GdPd (Cmcm) by DFT (r2SCAN) => site moments (Gd) 7.13 μB